Calculated properties

| formula | space group | case | method | remark | net magnetic moment μ [μB/atom] |
|---|---|---|---|---|---|
| Hf₄Fe₃Rh | Pmmm | - | PBEsol | - | 0.1 |
| CrCo₂Ge | P4/mmm | - | AM05 | - | 1.0 |
| Mn3Ni5 | Cmmm | +2% uniaxial strain along [010] | LDA | - | 1.6 |
| Fe2Co | P-3m1 | -2.4% biaxial strain in the (0001) plane | PBEsol | - | 2.2 |
| CsFeSb | P4/nmm | - | r2SCAN+rVV10 | - | 0.0 |
| NbMo₂CrN₂ | P4mm | +1% (001) biaxial strain | HSE06 | doubtful | 0.3 |
| Li₂BaCrO₄ | I4̄2m | magnetic configuration: parallel | LDA | - | 0.2 |
| VTi₂Si₂C₅ | P3m1 | +3% (112̄0) biaxial strain | PBEsol | - | 0.1 |
| FePdS₂ | P6̄m2 | under uniaxial strain of -3% in the [0001] direction | OFR2 | - | 0.2 |
| Fe₃B (triiron boride) | Pnma | under uniaxial strain of +1.5% in the [001] direction | r2SCAN | - | 1.7 |
| Mn₃Cu₅ | P2/m | - | PBEsol | - | 0.0 |
| SrAg2IrF8 | P2/m | - | r2SCAN | - | 0.1 |